When LaTa4O12 [Im-3m] is calculated with DFT (r2SCAN) (remark: the magnetic order is undecided), the largest atomic moment is 0.09 μB, the magnetisation is 0.05 T, the size of the spin polarisation at Fermi level is 74 % and the lead of parallel spins over the best other order is 3 meV per magnetic atom.
We ran DFT (r2SCAN) on orthorhombic La2Fe2Se5 [Cmc21, No. 36] (gap: own, wavelength: 589, thickness: 500) and found that its calculated height of the onset of absorption above the band gap is 0.00 eV, its refractive index at 589 nm is 3.17 and its birefringence at 589 nm is 0.439.
We ran DFT (r2SCAN) on NbMn2 [P63/mmc] and found that its volume is 14.7 Å³/atom.
When hexagonal YTa7O19 [P-6c2, No. 188] is calculated with r2SCAN with independent particles and HSE06's gap, the Abbe number is 29.4, the spread of the onset of absorption between polarisations is 0.21 eV, the electronic permittivity by independent particles is 4.62, the limiting solar efficiency of a film 500 nm thick is 0.0 % and the absorption coefficient at 589 nm is 0.00 per μm.
We ran DFT (r2SCAN) on Ba2OTe [P4/nmm] and found that its electronic permittivity by r2SCAN is 4.98.
We ran G0W0 from r2SCAN (with r2SCAN's spin-orbit coupling added) on chalcopyrite AgGaTe2 and found that its calculated excess of the least direct gap over the band gap by G0W0 with spin-orbit coupling is 0.00 eV.
When tetragonal Sr4Cd3Tl [I4/mmm, No. 139] is calculated with DFT (r2SCAN), the density is 5.61 g/cm³, the energy above competing phases is -2 meV/atom, the cohesive energy is 1.95 eV/atom and the states at Fermi level is 0.59 per eV per atom.
We ran a model fitted to full electron-phonon transport (PBEsol, on bands fitted to HSE06's, with spin-orbit coupling) on AlAs and found that its best power factor with holes, as a mean over directions, by a model fitted to full matrix elements is 17 μW/(cm K²).
When orthorhombic Hg2ZnS3 [Imm2, No. 44] is calculated with r2SCAN+rVV10, the shear modulus is 19 GPa and the Young's modulus is 51 GPa.
We ran DFT (r2SCAN) on AlB2-type VB2 (11-22) [P6/mmm, No. 191] and found that its surface energy is 2.38 J/m2.
We ran vdW-DF-cx on monoclinic BiTe2S6 [C2/m, No. 12] and found that its energy of formation is -0.02 eV/atom.
When tetragonal Ga4GeBi2Te [I-42m, No. 121] is calculated with r2SCAN+rVV10, the net moment is 0.00 μB/atom.